Computed values

Calculations on Na interstitial at the (111) intrinsic stacking fault in cubic aluminium antimonide (AlSb) (F-43m, no. 216) (charge state +1) with r²SCAN (VASP) (remark: not checked against measurements; uncertain by about 0.005 eV from the potential step across the fault) yield a minimum segregation energy over sites in the planar fault, for the side of the polar fault on which the defect has the lower energy, negative if bound to the fault of -0.306 eV.
Calculations on the Na interstitial at the (6,2) double Shockley stacking fault on the (0001) plane in hexagonal carborundum (SiC) (P6_3mc, no. 186) (4H, Zhdanov sequence towards the Si face, q = +1) with PBEsol on rescaled r²SCAN geometries (VASP) (remark: not checked against measurements; the roomier sites of the hexagonal layers at the fault's edges weren't tried; uncertain by about 0.01 eV from the potential step across the fault) yield a guest–fault segregation energy from the favourable side of the polar fault, lowest site near its centre, negative if bound of 1.336 eV.
Calculations on Ga substituting for Zn at an intrinsic stacking fault (ISF) on (111) in cubic zinc monosulfide (ZnS) (F-43m, no. 216) (charge state +1) with DFT-r2SCAN (remark: not checked against measurements) yield a dopant segregation energy at the site closest to the fault plane, taken from the side of the polar fault with the lower dopant energy, negative values meaning segregation is favored of 0.007 eV and a minimum segregation energy over sites near the planar fault, for the side of the polar fault on which the defect has the lower energy, negative if bound to the fault of -0.005 eV.
With PBEsol on r²SCAN geometries, we obtain for W substituting for Hf at the I2 intrinsic stacking fault on (0001) in hexagonal hafnium metal (Hf) (P6_3/mmc, no. 194) (remark: not checked against measurements; a lower structure may be missing) a segregation energy at the site closest to the fault plane (negative = bound) of -0.236 eV.
With r²SCAN+rVV10 on rescaled rev-vdW-DF2 geometries, we obtain for one titanium atom incorporated on the nickel sublattice of NiAl at 1.4 Å below the aluminum-terminated (100) face (remark: the same calculation in rev-vdW-DF2 missed its lab check on pure metals; metastable, as a structure with a displaced host atom lies lower) a solute segregation energy (zero at the corresponding site 4.3 Å deep, negative where this site is more stable) of -0.72 eV.
Calculations on Co/Si-terminated CoSi2(110) with one outermost Co atom replaced by Ti with BEEF-vdW on rescaled rev-vdW-DF2 geometries (remark: the same calculation in rev-vdW-DF2 missed its lab check on pure metals; reference state: metastable, as the impurity lies lower away from the site) yield a solute segregation energy (zero at the corresponding site 3.8 Å deep, negative where this site is more stable) of -1.53 eV.
With RPBE on r²SCAN geometries, we obtain for substitutional S on the Ti site at the maximum of the generalized stacking fault energy (GSFE) curve for 1/3[-12-10] slip on the (10-10) plane in hexagonal titanium (Ti) (P6_3/mmc, no. 194) (remark: not checked against measurements; a lower structure may be missing) a segregation energy at the site closest to the fault plane (negative = bound) of -0.139 eV and a segregation energy at the lowest-energy site near the fault (negative = bound) of -0.643 eV.
Calculations on substitutional Cr on the Zr site at the coherent (111) twin boundary with the mirror plane on the cation layer in cubic zirconium(III) nitride (ZrN) (Fm-3m, no. 225) with RPBE on r²SCAN geometries (remark: not checked against measurements) yield a segregation energy at the site closest to the fault plane (negative = bound) of 0.285 eV and a segregation energy at the lowest-energy site near the fault (negative = bound) of -0.034 eV.
With rev-vdW-DF2, we obtain for one antimony atom incorporated on the silicon sublattice of ScSi at 0.4 Å below the scandium-terminated (010) face (c shortest, b longest axis, Sb relaxes away from the substitutional position) (remark: this method missed its lab check on pure metals; run without spin, though it may be magnetic; reference state: run without spin, though it may be magnetic) a solute segregation energy (zero at the corresponding site 5.4 Å deep, negative where this site is more stable) of -0.78 eV.
With DFT-r2SCAN, we obtain for Si_Ru at the unstable stacking fault (USF) of the [001](110) slip system in cubic ruthenium monoaluminide (RuAl) (Pm-3m, no. 221) (remark: not checked against measurements; this method probably overstates the magnetism; the straight path's top, though a path that relaxes sideways is lower) a segregation energy at the site closest to the fault plane (negative = bound) of 0.208 eV and a segregation energy at the lowest-energy site near the fault (negative = bound) of -0.006 eV.
With PBEsol on rescaled r²SCAN geometries (VASP), we obtain for substitutional Sn solute on the P site at a coherent (111) twin boundary in cubic boron monophosphide (BP) (F-43m, no. 216) (rotation-type twin, total supercell charge -1) (remark: not checked against measurements; uncertain by about 0.005 eV from the potential step across the fault) a dopant segregation energy at the site closest to the fault plane, taken from the side of the polar fault with the lower dopant energy, negative values meaning segregation is favored of -0.163 eV.
Calculations on substitutional Se on the Pt site at the maximum of the generalized stacking fault energy (GSFE) curve for 1/6[11-2] slip on the (111) plane in cubic platinum (Pt) (Fm-3m, no. 225) with DFT-r2SCAN (remark: not checked against measurements; a lower structure may be missing) yield a segregation energy at the site closest to the fault plane (negative = bound) of -0.281 eV and a Δγ per 1% of sites (dilute random solution estimate) of -16.6 mJ/m².
With PBEsol on rescaled r²SCAN geometries (VASP), we obtain for interstitial Li at the intrinsic stacking fault on (111) in InP (F-43m) (charge +1) (remark: not checked against measurements; uncertain by about 0.005 eV from the potential step across the fault) a minimum segregation energy over sites in the planar fault, for the side of the polar fault on which the defect has the lower energy, negative if bound to the fault of 0.157 eV and a minimum segregation energy over sites near the planar fault, for the side of the polar fault on which the defect has the lower energy, negative if bound to the fault of -0.002 eV.
With rev-vdW-DF2, we obtain for one palladium atom incorporated on the cobalt sublattice of CoSi at 3.0 Å below the Co/Si-terminated (100) face (remark: this method missed its lab check on pure metals) a solute segregation energy (zero at the corresponding site 4.3 Å deep, negative where this site is more stable) of -0.13 eV.
Calculations on Si/Ti-terminated Ti5Si3(0001) with one outermost Si atom replaced by W with RPBE on rescaled rev-vdW-DF2 geometries (remark: the same calculation in rev-vdW-DF2 missed its lab check on pure metals; reference state: run without spin, though it may be magnetic) yield a solute segregation energy (zero at the corresponding site 5.1 Å deep, negative where this site is more stable) of -0.07 eV.
With PBEsol on rescaled r²SCAN geometries (VASP), we obtain for lithium interstitial at the I_2 intrinsic stacking fault on the (0001) plane in hexagonal cadmium(II) selenide (CdSe) (P6_3mc, no. 186) (charge state +1) (remark: not checked against measurements; uncertain by about 0.01 eV from the potential step across the fault) a minimum segregation energy over sites in the planar fault, for the side of the polar fault on which the defect has the lower energy, negative if bound to the fault of -0.115 eV.